Computed values

[DD-r2SCANH with spin-orbit coupling] ZrSn4O10 (space group P-1): offset of the lowest direct gap above the band gap computed with DD-r²SCANH = 0.00 eV
[r2SCAN] β-NiZn (space group Pm-3m): enthalpy of formation = -0.24 eV atom⁻¹
[r2SCAN+rVV10] MgCd2S3 (space group Cmc21): calculated hydrostatic band-gap deformation potential (∂Eg/∂ ln V) = -3.25 eV, pressure derivative of the band gap = 52.3 meV per GPa, calculated change in the minimum direct gap per unit volumetric strain = -3.25 eV
[PBEsol] CaPtCu (space group Imma), (101) surface: workfunction = 2.92 eV
[r2SCANh] Ca23GaSn4O32 (space group Cm): V/N = 14.3 Å3/atom
[r2SCAN] CaHf3N4 (space group R-3m), (01-18) surface (remark: on (01−18), O next to Hf, H to N): EFS(H2O dissociation, adjacent fragments, r²SCAN) = -1.29 eV
[r2SCAN] Ti3VN2 (space group Cmcm): V/N = 11.8 Å3/atom
[HSE06] NiBe8Si7As12P4 (space group P1): calculated energy gap = 0.00 eV
[DD-r2SCANH with spin-orbit coupling] CdBeTe2 (space group I-42d): calculated energy gap = 2.74 eV
[RPBE] Mn3Fe (space group Pmmm), (110) surface (remark: on (110), next to Mn, at a higher saddle than the lowest, with the bond at 1.16 Å): transition-state energy ETS for dissociative adsorption of N2 with the RPBE functional = 0.43 eV
[r2SCAN+U] K2FeF5(201) slab (space group C2/m): surface energy σ = 0.31 J m-2
[r2SCAN, against HSE06's band edges] BeCN2 (space group I-4m2), interstitial Li atom (Li_i): donor CTL below the CB minimum = 1.67 eV, defect acceptor level above the valence band edge = 3.34 eV, deepest defect energy level (above the VBM or below the CBM, whichever is closer) = 1.67 eV
[r2SCAN] ordered W0.25Mo0.75 (space group Fm-3m), interstitial H atom (H_i): M_tot(host cell + one H atom) − M_tot(host cell) = 0.00 μ_B
[r2SCAN] Hf2NbMn3 (space group Amm2): density = 10.09 g/cc, decomposition energy ΔEd (compound minus competing phases) = 45 meV/atom, cohesive energy (E_coh) = 4.92 eV atom⁻¹, DOS at EF = 0.87 per eV per atom
[r2SCAN] Zr2Ti3Ge4(010) slab (space group Pnma): surface energy σ = 1.77 J m-2
[rev-vdW-DF2] MoSi15F64 (space group P-43m) (remark: the magnetic order is undecided): total magnetic moment per atom = 0.03 μB per atom
[r2SCAN+rVV10] SrInF5 (space group C2/c): V/N = 12.6 Å3/atom
[r2SCAN] V2FeSi(100) slab (space group Ama2): workfunction = 3.80 eV
[r2SCAN] B19 TiPd (space group Pmma), (001) surface: surface energy σ = 1.68 J m-2
[r2SCAN] Al16Ti7RuO40 (space group Fmm2) (remark: the magnetic order is undecided): total magnetic moment per atom = 0.03 μB per atom
[r2SCAN] Ba2CuO2I (space group P21/m): density = 4.81 g/cc, decomposition energy ΔEd (compound minus competing phases) = -22 meV/atom, cohesive energy (E_coh) = 4.64 eV atom⁻¹
[r2SCAN] Hf2Zr2O (space group P4/mmm): total magnetic moment per atom = 0.00 μB per atom
[r2SCAN, against HSE06's band edges] Bi2(SeO3)2(SeO4) (space group C2/c), Sn at the Bi position (Sn_Bi): donor CTL below the CB minimum = 2.56 eV, defect acceptor level above the valence band edge = 2.43 eV, deepest defect energy level (above the VBM or below the CBM, whichever is closer) = 2.43 eV
[PBEsol] V2AlC MAX phase, selenium dissolved at low concentration: solution energy of Se on the C site = 2.17 eV, ΔH_sol(Se on C site) at saturation = 3.65 eV, change in supercell volume on replacing one carbon atom with selenium = 13.5 Å3
[r2SCAN+rVV10] VMo2O6(110) slab (space group P42/mnm): surface energy σ = 1.19 J m-2
[r2SCANh] SrBe8Cd7Sn16P32 (space group P-4): enthalpy of formation = -0.22 eV atom⁻¹
[LDA] Ta5Al3C (space group P63/mcm): modulus of elasticity in shear = 133 GPa, E-modulus = 328 GPa
[r2SCAN] Ba2LaRuO6 (space group C2/m): enthalpy of formation = -2.65 eV atom⁻¹
[r2SCAN+rVV10] SnTeS (space group P21/c): modulus of elasticity in shear = 8 GPa, E-modulus = 20 GPa
[r2SCAN] Fe7Ga (space group I4/mmm): equilibrium crystal shape (ECS) elongation = 1, flatness of the crystal's equilibrium form = 1.07, ⟨γ⟩_Wulff = 2.312 J m-2, formation energy at a particle size of 5 nm = 0.148 eV atom⁻¹, sphericity of the equilibrium crystal shape = 0.97
[PBEsol] V5Ga2C3(01-18) slab (space group R-3m): workfunction = 3.86 eV
[r2SCAN, Reuss's bound at 300 K] LiTi4N5 (space group I4/m): bulk modulus in the Reuss approximation at room temperature from the r2SCAN meta-GGA = 248.1 GPa